Relaxed structures from a DFT study of these cases:
- an O vacancy with added S near the interface of amorphous ZrO2 on amorphous Al2O3
- an O vacancy near the interface of amorphous ZrO2 on amorphous Al2O3

They can include metastable forms and reference structures, such as a clean host or a free molecule. Learned potentials proposed many of the starting structures, and made any amorphous part.

A periodic cell (Al52O157SZr40, charge +2), relaxed in r2SCAN:
250
Lattice="11 0 0 0 11 0 0 0 23.5601" pbc="T T T"
O 0.708 4.509 0.148
Al 3.264 7.132 0.104
Zr 0.006 6.559 0.152
Zr 4.618 2.226 0.411
Zr 1.107 9.458 0.4
O 9.618 3.078 0.517
O 7.062 7.268 0.487
O 2.311 0.132 0.603
O 3.709 5.403 0.563
Zr 8.14 1.771 0.842
O 10.085 8.283 1.047
Zr 8.021 8.92 1.081
Zr 4.467 9.968 1.081
O 1.66 7.54 1.282
O 4.362 7.756 1.447
O 8.604 10.918 1.442
O 7.416 4.986 1.54
O 0.862 1.931 1.674
O 6.301 9.822 1.797
Zr 5.324 5.775 1.883
O 4.328 1.05 2
O 4.99 3.645 1.997
Zr 0.027 3.792 2.149
O 10.201 5.852 2.104
O 0.739 9.8 2.416
O 6.964 1.587 2.602
Zr 2.086 0.587 2.791
O 3.319 9.839 2.765
Zr 10.607 8.064 3.057
O 8.485 8.905 3.132
O 1.596 4.267 3.171
Zr 8.301 5.316 3.308
Zr 2.937 7.893 3.287
O 3.909 6.105 3.388
O 6.649 6.655 3.396
O 9.499 3.574 3.521
Zr 7.427 10.748 3.505
Zr 5.188 2.349 3.552
O 1.19 7.085 3.929
O 3.291 1.599 4.132
O 9.103 0.738 4.168
O 6.983 3.932 4.213
O 9.344 6.915 4.401
O 1.014 0.728 4.519
O 6.012 9.462 4.46
O 4.461 3.86 4.702
Zr 2.715 4.919 4.659
Zr 7.437 7.893 4.892
Zr 8.385 2.515 4.988
O 10.825 8.947 4.998
O 6.541 1.372 5.111
O 3.379 8.282 5.251
Zr 10.412 10.838 5.498
O 8.384 9.721 5.611
O 1.948 3.325 5.804
O 7.427 6.001 5.847
Zr 2.429 1.331 6.039
Zr 5.822 4.697 6.024
Zr 10.851 7.084 6.026
O 4.256 0.327 6.114
O 1.523 5.849 6.123
Zr 4.784 9.362 6.135
O 10.072 5.108 6.24
O 10.008 2.005 6.262
O 4.108 5.838 6.419
O 7.586 3.396 6.702
O 6.511 8.31 6.72
O 1.331 10.806 6.794
Zr 0.6 4.077 7.133
Zr 5.833 1.398 7.225
O 4.813 3.163 7.194
O 1.079 8.037 7.422
O 9.912 10.431 7.549
Zr 8.407 5.223 7.597
Zr 2.822 6.832 7.627
Zr 7.802 9.73 7.57
O 7.829 0.812 7.661
O 9.397 7.245 7.674
O 5.774 10.401 7.909
O 1.111 2.254 7.986
O 6.354 5.142 8.101
O 3.804 8.655 8.139
Zr 9.621 1.637 8.271
O 9.869 3.769 8.428
Zr 0.676 9.796 8.407
O 3.574 1.001 8.488
O 1.419 5.393 8.501
Zr 5.014 4.006 9.098
O 5.994 2.085 9.212
O 3.933 5.915 9.319
Zr 4.139 10.278 9.398
O 8.301 9.15 9.486
O 10.871 0.631 9.607
O 8.553 5.591 9.649
Zr 2.062 1.759 9.706
O 3.096 3.553 9.839
O 2.062 10.422 9.803
Zr 9.486 7.403 9.898
O 0.01 8.721 10.064
O 8.908 2.182 10.167
O 2.143 7.384 10.237
Zr 1.95 5.278 10.437
O 0.722 3.613 10.589
Zr 9.6 4.055 10.635
O 5.86 10.54 10.581
O 6.254 7.682 10.803
Zr 4.157 7.259 10.864
O 5.681 3.748 11.028
Zr 5.861 1.555 11.131
O 10.747 6.006 11.054
O 3.862 1.239 11.229
O 3.67 9.145 11.253
Zr 7.464 9.558 11.304
Zr 10.124 0.889 11.52
Zr 1.506 9.019 11.528
O 1.349 1.419 11.703
O 8.76 7.902 11.738
O 8.031 0.455 11.915
O 3.207 5.959 12.117
S 6.22 6.605 12.136
O 8.39 4.397 12.234
Al 0.955 3.119 12.344
O 10.893 10.138 12.317
O 10.243 2.703 12.362
Al 6.674 4.099 12.403
Al 2.864 1.185 12.772
Al 10.914 6.268 12.834
O 6.582 2.334 12.907
O 1.192 7.504 12.997
O 0.847 4.77 13.115
Al 7.956 7.455 13.333
O 7.301 9.163 13.295
O 2.133 10.478 13.306
O 2.341 2.852 13.463
Al 8.047 1.444 13.607
O 4.31 0.644 13.8
O 9.331 6.294 13.752
Al 2.823 6.631 13.777
O 9.732 0.741 13.877
O 6.727 4.796 14.035
O 3.603 8.231 14.106
Al 0.311 10.709 14.051
Al 8.526 4.629 14.211
Al 3.562 10.017 14.358
O 8.642 2.882 14.549
O 4.468 5.971 14.628
O 7.02 0.513 14.736
Al 1.604 4.069 14.78
Al 5.452 1.327 14.949
Al 6.956 9.742 14.916
O 0.844 1.227 15.014
O 6.922 7.389 14.988
Al 10.231 2.163 15.073
O 2.023 5.819 15.208
Al 4.991 7.626 15.171
Al 5.496 4.745 15.291
O 10.863 3.896 15.402
O 5.239 9.548 15.382
O 10.854 9.68 15.407
O 5.253 3.003 15.494
O 2.994 10.727 15.889
O 8.469 5.256 16.011
O 8.287 9.248 15.95
O 2.387 3.154 16.136
Al 2.164 1.303 16.194
Al 8.255 7.396 16.239
O 10.022 7.125 16.434
O 9.705 1.284 16.534
Al 10.268 5.202 16.604
Al 9.401 10.491 16.583
Al 0.109 8.497 16.697
O 5.197 0.903 16.765
O 4.449 7.498 16.851
Al 2.24 6.23 16.964
O 5.907 4.913 17.079
Al 4.361 10.307 17.07
Al 5.515 2.579 17.256
O 1.68 7.921 17.32
O 7.263 2.854 17.547
Al 7.696 4.658 17.535
O 0.731 5.491 17.529
Al 8.574 1.718 17.784
O 7.39 7.222 17.767
O 10.412 9.738 17.834
O 8.066 0.045 17.851
O 2.504 1.508 17.901
Al 2.554 3.36 17.933
O 3.228 5.182 18.003
O 9.595 4.351 18.099
Al 5.67 7.76 18.059
O 5.648 9.537 18.153
O 3.064 10.077 18.366
O 4.416 3.152 18.548
Al 4.917 5.04 18.626
Al 2.198 8.662 18.859
Al 7.043 10.228 18.985
O 1.189 3.539 19.113
Al 0.179 5.045 19.222
O 7.643 5.119 19.272
Al 2.689 0.499 19.445
O 9.156 2.087 19.371
O 5.332 6.648 19.369
Al 8.036 6.935 19.516
Al 10.728 10.38 19.455
O 0.875 0.642 19.749
O 9.77 6.843 19.671
Al 8.838 3.857 19.814
O 7.689 8.811 19.776
O 0.737 8.988 19.829
O 1.167 6.245 20.139
O 3.083 7.925 20.162
O 6.706 0.454 20.279
O 2.763 2.009 20.444
Al 1.005 2.321 20.393
O 5.325 4.456 20.401
Al 3.978 3.229 20.58
Al 0.051 7.555 20.593
O 9.452 10.784 20.577
O 10.296 4.253 20.743
Al 8.275 1.302 20.75
O 3.741 10.634 20.762
Al 2.707 6.319 21.019
O 7.86 3.07 21.104
Al 5.691 6.078 21.184
O 7.276 6.912 21.234
O 2.981 4.528 21.351
Al 3.954 8.88 21.408
Al 5.27 0.277 21.453
Al 7.235 8.65 21.48
O 5.064 2.232 21.596
O 5.66 9.362 21.694
Al 6.381 3.445 21.88
O 4.311 6.953 21.958
O 0.438 2.403 22.096
O 0.057 8.075 22.297
Al 9.519 10.613 22.334
O 8.452 0.995 22.509
Al 10.329 3.843 22.558
O 6.309 5.052 22.603
O 8.397 9.286 22.622
O 1.929 6.351 22.657
O 9.384 5.494 22.935
Al 2.469 4.54 23.113
O 3.099 8.921 23.061
O 0.054 10.956 23.082
O 5.07 0.329 23.231
O 2.741 2.763 23.432
Al 1.25 1.513 23.496
O 6.573 2.674 23.525
Al 7.7 5.732 23.466

A periodic cell (Al52O157SZr40), relaxed in r2SCAN:
250
Lattice="11 0 0 0 11 0 0 0 23.5601" pbc="T T T"
O 0.696 4.503 0.132
Al 3.283 7.125 0.055
Zr 0.012 6.548 0.15
Zr 4.605 2.264 0.42
Zr 1.093 9.45 0.36
O 9.595 3.089 0.517
O 3.723 5.393 0.523
O 2.296 0.138 0.565
O 7.051 7.221 0.578
Zr 8.108 1.786 0.835
O 10.06 8.266 1.027
Zr 4.455 9.984 1.026
Zr 8.01 8.908 1.051
O 1.646 7.527 1.268
O 4.356 7.763 1.397
O 8.575 10.925 1.429
O 7.427 4.939 1.601
O 0.833 1.929 1.654
O 6.286 9.812 1.751
Zr 5.335 5.793 1.864
O 4.327 1.063 1.983
O 4.982 3.664 2.012
Zr 10.988 3.794 2.149
O 10.215 5.85 2.099
O 0.748 9.759 2.383
O 6.942 1.593 2.599
Zr 2.06 0.577 2.749
O 3.316 9.851 2.699
Zr 10.591 8.015 3.029
O 1.608 4.296 3.057
O 8.469 8.898 3.104
Zr 2.903 7.904 3.203
O 3.889 6.125 3.334
Zr 8.248 5.283 3.409
O 6.605 6.638 3.398
Zr 7.384 10.74 3.453
Zr 5.163 2.365 3.574
O 9.476 3.556 3.561
O 1.184 7.013 3.914
O 3.252 1.614 4.077
O 9.049 0.684 4.191
O 6.927 3.874 4.243
O 9.345 6.9 4.379
O 6.017 9.491 4.431
O 0.958 0.704 4.452
Zr 2.662 4.965 4.586
O 4.396 3.884 4.707
Zr 7.429 7.895 4.876
O 10.861 8.918 4.94
Zr 8.345 2.456 5.013
O 6.473 1.38 5.13
O 3.336 8.343 5.117
Zr 10.377 10.779 5.506
O 1.815 3.352 5.625
O 8.42 9.618 5.638
O 7.485 5.917 5.739
Zr 2.335 1.361 5.947
Zr 5.766 4.732 6.033
Zr 10.896 7.085 5.991
O 4.147 0.342 6.13
O 1.582 5.863 6.148
Zr 4.719 9.368 6.091
O 10.032 1.906 6.272
O 10.16 5.103 6.253
O 4.144 5.925 6.389
O 6.451 8.233 6.643
O 7.717 3.373 6.731
O 1.295 10.799 6.724
O 4.846 3.211 7.212
Zr 0.701 4.053 7.162
Zr 5.731 1.347 7.315
Zr 8.461 5.185 7.515
O 9.344 7.279 7.547
O 1.005 8.023 7.465
O 7.761 0.724 7.615
Zr 7.759 9.618 7.581
O 9.909 10.392 7.562
Zr 2.821 6.849 7.656
O 5.769 10.305 7.819
O 1.518 2.255 7.893
O 3.662 8.716 7.941
O 6.412 5.188 8.051
Zr 9.505 1.544 8.232
O 9.996 3.669 8.4
Zr 0.763 9.874 8.409
O 1.435 5.393 8.527
O 3.915 0.947 8.636
Zr 5.128 4.047 9.132
O 6.155 2.205 9.189
O 3.966 5.913 9.292
O 8.716 5.591 9.538
O 8.323 9.062 9.456
Zr 4.31 10.086 9.459
O 10.873 0.661 9.554
Zr 2.306 1.724 9.723
Zr 9.637 7.463 9.676
O 2.182 10.449 9.769
O 3.221 3.568 9.853
O 5.655 8.326 9.918
O 8.863 2.191 10.098
O 0.092 8.768 10.055
O 2.212 7.375 10.226
Zr 9.71 3.99 10.504
Zr 2.058 5.253 10.456
O 6.04 10.697 10.473
O 0.826 3.595 10.556
Zr 4.246 7.263 10.841
Zr 6.042 1.575 11.104
O 5.706 3.761 11.077
O 10.773 5.965 11.073
O 3.984 1.299 11.287
Zr 7.055 9.049 11.252
O 3.646 9.144 11.358
Zr 10.053 0.842 11.498
O 8.764 7.748 11.526
Zr 1.557 9.014 11.564
O 1.432 1.392 11.664
O 8.028 0.688 11.965
O 8.21 4.535 11.985
O 3.24 5.904 12.136
O 10.257 2.724 12.249
Al 1.008 3.054 12.311
Al 8.275 6.297 12.311
O 10.947 10.155 12.306
S 6.116 6.637 12.38
Al 6.53 4.185 12.538
Al 2.921 1.163 12.766
Al 0.048 6.177 12.831
O 1.233 7.476 12.983
O 6.408 2.375 13.083
O 0.944 4.698 13.109
O 6.792 9.437 13.116
O 2.157 10.476 13.377
O 2.364 2.794 13.492
O 9.434 5.995 13.647
Al 8.096 1.318 13.653
O 4.33 0.63 13.795
Al 2.859 6.59 13.777
O 9.802 0.726 13.88
Al 0.365 10.717 14.056
O 6.812 4.641 14.248
O 3.571 8.205 14.173
Al 3.608 10.044 14.448
Al 5.601 1.57 14.495
O 8.687 2.812 14.49
Al 8.597 4.547 14.488
O 4.443 5.852 14.703
O 6.989 0.511 14.812
Al 1.593 4.094 14.783
Al 6.816 9.613 14.858
O 0.856 1.261 15.053
Al 10.266 2.146 15.094
O 1.994 5.85 15.209
Al 4.889 7.573 15.244
O 6.664 7.598 15.254
O 10.802 3.945 15.406
Al 5.482 4.659 15.416
O 10.891 9.706 15.409
O 5.111 9.592 15.513
O 5.225 2.849 15.679
O 8.28 9.313 15.853
O 3.072 10.889 15.94
O 8.488 5.27 16.107
Al 2.188 1.39 16.204
O 2.362 3.228 16.154
Al 8.181 7.51 16.198
O 9.971 7.169 16.397
O 9.69 1.314 16.547
Al 9.354 10.517 16.575
Al 10.294 5.295 16.662
Al 0.082 8.521 16.687
O 4.211 7.336 16.893
Al 2.365 6.318 16.964
O 5.892 4.982 17.145
Al 4.362 10.333 17.159
O 1.632 7.96 17.335
Al 5.546 2.402 17.43
O 0.786 5.553 17.533
O 5.358 0.721 17.609
O 7.276 2.929 17.604
Al 7.664 4.771 17.625
Al 8.554 1.74 17.799
O 7.395 7.162 17.776
O 10.367 9.749 17.826
O 8.059 0.066 17.852
O 2.499 1.586 17.916
Al 2.531 3.42 17.952
Al 5.603 7.601 17.98
O 3.207 5.171 18.07
O 9.639 4.459 18.18
O 5.545 9.324 18.158
O 2.988 10.105 18.371
O 4.417 3.174 18.624
Al 4.892 4.992 18.681
Al 2.15 8.69 18.866
Al 6.833 10.321 18.85
O 1.168 3.557 19.131
Al 0.192 5.066 19.215
Al 2.677 0.534 19.425
O 9.162 2.119 19.377
O 7.647 5.164 19.365
O 5.291 6.602 19.379
Al 10.69 10.406 19.437
Al 8.013 7.037 19.524
O 0.849 0.668 19.711
O 9.73 6.961 19.712
O 7.626 8.933 19.699
Al 8.844 3.891 19.847
O 0.711 9.035 19.853
O 1.134 6.279 20.152
O 3.056 7.941 20.155
O 6.678 0.467 20.29
Al 0.977 2.324 20.389
O 2.731 2.011 20.477
O 5.338 4.451 20.473
Al 3.961 3.223 20.584
Al 0.038 7.602 20.612
O 9.453 10.822 20.596
Al 8.253 1.302 20.736
O 3.729 10.655 20.747
O 10.299 4.287 20.775
Al 2.697 6.328 20.995
O 7.855 3.073 21.114
Al 5.713 6.11 21.189
O 7.232 7.031 21.21
O 2.959 4.537 21.326
Al 5.246 0.317 21.449
Al 7.208 8.772 21.391
Al 3.937 8.908 21.381
O 5.048 2.247 21.608
O 5.623 9.402 21.738
Al 6.366 3.483 21.863
O 4.303 6.963 21.942
O 0.406 2.396 22.093
O 0.087 8.103 22.321
Al 9.493 10.639 22.343
O 8.411 1.006 22.512
Al 10.318 3.846 22.56
O 6.363 5.094 22.608
O 1.927 6.348 22.644
O 8.373 9.299 22.6
O 9.377 5.505 22.952
O 3.075 8.925 23.033
Al 2.457 4.543 23.095
O 0.025 10.965 23.097
O 5.065 0.375 23.228
O 2.721 2.771 23.422
Al 1.235 1.519 23.482
O 6.556 2.717 23.524
Al 7.722 5.701 23.549

A periodic cell (Al52O157SZr40, charge +1, net moment 1 μB), relaxed in r2SCAN:
250
Lattice="11 0 0 0 11 0 0 0 23.5601" pbc="T T T"
O 0.707 4.504 0.135
Zr 0.012 6.551 0.149
Al 3.268 7.129 0.083
Zr 4.617 2.246 0.425
Zr 1.104 9.449 0.395
O 9.618 3.076 0.507
O 3.715 5.398 0.542
O 7.081 7.258 0.503
O 2.306 0.128 0.599
Zr 8.132 1.781 0.849
O 10.093 8.272 1.054
Zr 8.034 8.914 1.085
Zr 4.46 9.977 1.056
O 1.677 7.528 1.252
O 4.367 7.76 1.42
O 8.596 10.925 1.441
O 7.423 4.966 1.563
O 0.85 1.922 1.671
O 6.298 9.817 1.773
Zr 5.321 5.777 1.881
O 4.33 1.062 1.998
O 4.986 3.657 2.006
Zr 0.008 3.789 2.148
O 10.202 5.844 2.106
O 0.762 9.757 2.418
O 6.95 1.595 2.605
O 3.333 9.85 2.741
Zr 2.071 0.577 2.792
O 1.613 4.297 3.08
Zr 10.607 8.017 3.073
O 8.47 8.905 3.133
Zr 2.927 7.9 3.244
Zr 8.273 5.29 3.356
O 3.907 6.119 3.368
O 6.633 6.643 3.391
O 9.477 3.541 3.53
Zr 7.377 10.746 3.476
Zr 5.158 2.365 3.58
O 1.211 7.023 3.888
O 3.26 1.607 4.119
O 9.042 0.682 4.224
O 6.951 3.907 4.239
O 9.334 6.897 4.403
O 0.971 0.695 4.504
O 6.009 9.489 4.472
Zr 2.655 4.959 4.623
O 4.409 3.884 4.711
Zr 7.417 7.884 4.897
Zr 8.352 2.481 5.014
O 10.857 8.907 4.993
O 6.472 1.382 5.119
O 3.346 8.311 5.194
Zr 10.383 10.786 5.533
O 1.823 3.344 5.652
O 8.43 9.591 5.664
O 7.425 5.967 5.832
Zr 2.345 1.357 6.023
O 4.171 0.317 6.126
Zr 5.771 4.715 6.052
O 1.509 5.858 6.149
Zr 10.818 7.067 6.069
Zr 4.727 9.352 6.135
O 10.068 5.064 6.224
O 10.001 1.946 6.288
O 4.095 5.877 6.424
O 7.617 3.366 6.729
O 6.447 8.271 6.693
O 1.265 10.816 6.796
Zr 0.618 4.059 7.133
O 4.78 3.173 7.217
Zr 5.729 1.361 7.263
O 1.059 8.043 7.45
O 7.739 0.763 7.609
Zr 8.417 5.167 7.591
Zr 7.739 9.677 7.583
O 9.859 10.409 7.604
Zr 2.796 6.826 7.679
O 9.421 7.161 7.667
O 1.385 2.293 7.886
O 5.724 10.352 7.906
O 6.348 5.122 8.098
O 3.778 8.642 8.136
Zr 9.492 1.595 8.267
O 9.912 3.707 8.427
Zr 0.658 9.809 8.435
O 3.657 0.967 8.541
O 1.437 5.361 8.521
Zr 5.028 3.988 9.136
O 5.986 2.072 9.231
O 3.942 5.892 9.339
O 8.192 8.954 9.405
Zr 4.174 10.251 9.446
O 10.934 0.757 9.536
O 8.555 5.53 9.642
Zr 2.095 1.741 9.707
O 2.068 10.408 9.813
O 3.128 3.541 9.919
Zr 9.47 7.355 9.895
O 8.815 2.167 10.135
O 10.984 8.727 10.071
O 2.147 7.368 10.234
Zr 1.951 5.255 10.47
O 0.724 3.586 10.573
Zr 9.583 3.99 10.648
O 5.945 10.552 10.559
O 6.274 7.591 10.772
Zr 4.185 7.239 10.877
O 5.737 3.715 11.054
O 10.746 5.971 11.053
O 3.895 1.192 11.234
Zr 5.909 1.543 11.175
O 3.685 9.124 11.266
Zr 7.621 9.657 11.293
Zr 10.078 0.794 11.476
Zr 1.507 9 11.53
O 1.355 1.386 11.691
O 8.787 7.892 11.729
O 7.894 0.639 12.017
O 3.217 5.949 12.132
S 6.234 6.612 12.156
O 10.21 2.667 12.306
Al 0.927 3.069 12.323
O 8.349 4.343 12.263
O 10.897 10.108 12.342
Al 6.623 4.128 12.48
Al 2.865 1.168 12.756
Al 10.913 6.248 12.823
O 1.196 7.482 12.991
O 6.39 2.366 13.118
O 0.832 4.738 13.099
Al 7.977 7.491 13.323
O 7.407 9.219 13.301
O 2.139 10.47 13.305
O 2.331 2.836 13.444
Al 8.062 1.477 13.64
O 9.337 6.293 13.743
O 4.301 0.658 13.804
Al 2.837 6.642 13.78
O 9.743 0.743 13.889
O 6.743 4.828 14.101
O 3.6 8.246 14.106
Al 0.321 10.72 14.053
Al 8.534 4.645 14.216
Al 3.58 10.034 14.359
O 8.663 2.901 14.562
O 4.476 6.001 14.632
Al 5.526 1.504 14.749
O 7.046 0.554 14.781
Al 1.609 4.062 14.756
Al 6.977 9.788 14.91
O 0.859 1.233 15.021
O 6.94 7.413 14.982
Al 10.25 2.166 15.082
O 2.028 5.816 15.195
Al 5.004 7.659 15.161
Al 5.502 4.801 15.337
O 10.877 3.901 15.407
O 5.258 9.549 15.358
O 10.862 9.696 15.415
O 5.217 3.071 15.537
O 2.99 10.715 15.889
O 8.493 5.268 16.023
O 8.29 9.273 15.968
O 2.395 3.162 16.123
Al 2.2 1.309 16.178
Al 8.264 7.428 16.239
O 10.032 7.143 16.433
O 9.719 1.303 16.547
Al 10.282 5.214 16.601
Al 9.412 10.51 16.586
O 5.205 0.913 16.727
Al 0.118 8.512 16.697
O 4.453 7.513 16.843
Al 2.255 6.241 16.949
Al 4.389 10.338 17.039
O 5.936 4.99 17.099
Al 5.511 2.544 17.247
O 1.689 7.929 17.316
O 7.259 2.879 17.541
Al 7.705 4.681 17.539
O 0.748 5.502 17.521
Al 8.57 1.74 17.78
O 7.405 7.251 17.772
O 10.419 9.75 17.84
O 8.079 0.066 17.86
O 2.526 1.522 17.891
Al 2.57 3.372 17.915
O 3.244 5.191 17.989
Al 5.677 7.77 18.049
O 9.618 4.369 18.11
O 5.659 9.549 18.141
O 3.087 10.09 18.357
O 4.435 3.168 18.547
Al 4.933 5.055 18.623
Al 2.215 8.678 18.847
Al 7.045 10.245 18.976
O 1.209 3.545 19.107
Al 0.196 5.045 19.209
O 7.661 5.14 19.278
Al 2.706 0.509 19.428
O 9.15 2.109 19.369
O 5.338 6.666 19.369
Al 8.045 6.961 19.516
Al 10.739 10.392 19.456
O 0.89 0.654 19.736
O 9.775 6.875 19.678
Al 8.851 3.877 19.818
O 7.699 8.84 19.78
O 0.756 9.003 19.83
O 1.176 6.254 20.124
O 3.092 7.932 20.154
O 6.711 0.468 20.278
O 2.782 2.013 20.437
Al 1.026 2.327 20.388
O 5.342 4.471 20.402
Al 3.996 3.236 20.561
Al 0.068 7.568 20.59
O 9.468 10.807 20.583
Al 8.28 1.317 20.749
O 10.315 4.264 20.741
O 3.752 10.643 20.754
Al 2.716 6.321 21.004
O 7.878 3.09 21.117
Al 5.705 6.092 21.184
O 7.278 6.935 21.226
O 2.99 4.528 21.335
Al 3.96 8.891 21.399
Al 5.274 0.296 21.451
Al 7.24 8.669 21.478
O 5.079 2.245 21.584
O 5.663 9.375 21.707
Al 6.389 3.46 21.88
O 4.316 6.958 21.95
O 0.441 2.398 22.087
O 0.069 8.077 22.299
Al 9.514 10.628 22.339
O 8.438 1.002 22.51
Al 10.333 3.841 22.551
O 6.325 5.067 22.606
O 1.932 6.344 22.638
O 8.406 9.291 22.624
O 9.385 5.491 22.936
O 3.096 8.926 23.044
Al 2.469 4.538 23.1
O 0.048 10.958 23.092
O 5.067 0.353 23.226
O 2.738 2.762 23.426
Al 1.249 1.511 23.497
O 6.571 2.689 23.527
Al 7.713 5.716 23.498
